Computed values

At the r2SCAN+rVV10 level, Cs5TaO4F2 (space group Amm2) shows a hull distance of 27 meV/atom, a cohesive energy of 4.71 eV/atom, a theoretical density of 5.11 g/cc and a formation energy with SOC of -2.598 eV/atom.

At the r2SCAN+rVV10 level, Cs2K5O2Cl3 (space group I4/mmm) shows a formation energy from the elements of -1.75 eV/atom.

At the r²SCAN level, Ca3Ta3VN8 (space group R-3m) shows a ρλ figure of merit along the worst transport axis of 42.2 ×10⁻¹⁶ Ω m² and a spin polarization of the current of -34 %.

At the r2SCAN+U level, V4O9 (space group Pnma) shows a mean V Bader volume of 7.0 Å³ and a mean O Bader volume of 13.7 Å³.

At the r²SCAN level, TaAu4Zn5 (space group P4/mmm) shows an electronic density of states N(EF) with SO coupling of 0.29 per eV per atom.

According to r²SCAN, HfIrSi (space group Pnma) has an electronic density of states N(EF) with SO coupling of 0.57 per eV per atom and a cohesive energy per atom with spin-orbit coupling (SOC) of 6.85 eV/atom.

According to r2SCAN+rVV10, Cs4Pa3NpS12 (space group Im-3m) has a formation energy from the elements of -1.76 eV/atom.

At the r2SCAN+U level, AgCu(SO4)2 (space group R-3) shows an O 2p orbital occupancy per atom of 4.9 and an O 2p-band center vs. VBM (occupied states) of -3.44 eV.

According to r²SCAN, HfZrAuC (space group R3m) has a ρλ figure of merit along the worst transport axis of 36.1 ×10⁻¹⁶ Ω m² and a spin polarization of the current of -51 %.

At the r²SCAN level, CuAgZn2 (space group P4/mmm) shows a real dielectric function ε1(633 nm) of -14 and a dielectric loss factor ε″ at 633 nm wavelength of 3.1.

According to r2SCAN shifted to the HSE06 gap+SOC, Cs2CaI3Br (space group Immm) has an absorption threshold for vertical transitions at α = 1 μm⁻¹ of 5.05 eV, a computed excess of the optical onset over the energy gap of 0.19 eV, an absorption threshold for vertical transitions at α = 10 μm⁻¹ of 5.38 eV, a direct optical absorption coefficient α at λ = 589 nm of 0.00 per μm and an ideal solar cell efficiency for a 0.5 μm thick absorber with direct absorption only of 0.0 %.

At the HSE level, Cr2Se3 (space group R-3m) shows a computed direct gap Eg^dir of 1.33 eV.

At the r²SCAN level, MgNb4Rh5 (space group P4/mmm) shows an ε″ (interband, 3 eV) of 18 and an ε″ (interband, 5 eV) of 14.

At the r²SCAN level, Rh2MnSi (space group Fm-3m) shows a volume per atom of 13.2 Å³/atom.

According to r²SCAN, LaFeRhSi2 (space group I-4m2) (remark: metallic, and in good metals electrons carry most of the heat) has a Pugh's ductility index (B/G) of 1.62, a longitudinal sound velocity of 5.43 km s⁻¹, a shear-wave speed cs of 3.16 km s⁻¹, an average sound velocity of 3.51 km s⁻¹, a Debye characteristic temperature of 404 K and a lower limit of lattice thermal conductivity of 0.98 W/(m K).

According to r²SCAN, BaCuAuP (space group P4/nmm) has an EFG Vzz (Ba) of -7.06 ×10²¹ V/m², an EFG asymmetry (Ba) of 0.00, an unsigned quadrupole coupling constant (QCC) of Ba of 40.3 MHz, a frequency of the uppermost Ba NQR line of 20.1 MHz, an EFG Vzz (Cu) of 1.51 ×10²¹ V/m² and an EFG asymmetry (Cu) of 0.00.

According to r²SCAN, MnIrGe (space group P-62m) has a shear modulus μ of 62.3 GPa, a Young's modulus of 166 GPa, a Poisson ratio of 0.33, a theoretical density of 12 g/cc, a bulk modulus −V(∂P/∂V) of 156 GPa and an elastic anisotropy (universal index) of 0.38.

At the r²SCAN level, Sr2Au4InAl3 (space group P-4m2) shows an electronic density of states N(EF) with SO coupling of 0.42 per eV per atom.

According to r²SCAN, LaPtAg (space group Pmma) has a ħω_p (intraband, unscreened) of 4.05 eV, a smallest eigenvalue of the unscreened plasma frequency tensor of 3.39 eV, a lowest plasmon energy ħω_pl of 11.07 eV, a solar absorptance αs (opaque) of 46 %, a fraction of daylight transmitted by a 10-nm-thick film of 32 % and a spectral width of the indefinite-permittivity range of 0.00 eV.

According to r2SCAN+rVV10, LiLaSb2 (space group P4/nmm) has a distance between the nearest lithium and antimony atoms of 2.80 Å, a closest Sb–Sb contact distance of 3.08 Å and a distance between the nearest lanthanum and antimony atoms of 3.29 Å.

At the r²SCAN level, PdCr2S4 (space group Fd-3m) shows a Pd 4d orbital occupancy per atom of 8.9, a barycentre of the filled part of the Pd 4d band referenced to the Fermi energy of -2.62 eV, a Cr 3d orbital occupancy per atom of 4.7, a barycentre of the filled part of the Cr 3d band referenced to the Fermi energy of -2.29 eV, a S 3p orbital occupancy per atom of 4.6 and a barycentre of the filled part of the S 3p band referenced to the Fermi energy of -3.55 eV.

At the r2SCAN+rVV10 level, C7H5KO5S (space group P-1) shows an E(VB) − E(VB−1) of 0.01 eV.

At the r²SCAN level, Pt3Al5Si (space group C2/c) shows a ρλ figure of merit along the worst transport axis of 14.0 ×10⁻¹⁶ Ω m².

At the r2SCAN+rVV10 level, C17H14O3S2 (space group P-1) shows a conduction-band density-of-states effective mass of 6.0 m_e, a conduction-band effective DOS at 300 K of 3.7e+20 cm^-3, an energy separation to the next conduction band of 0.00 eV, a mh* of 22 m_e, a hole density-of-states effective mass of 12 m_e and an effective density of states for holes at T = 300 K of 1.1e+21 cm^-3.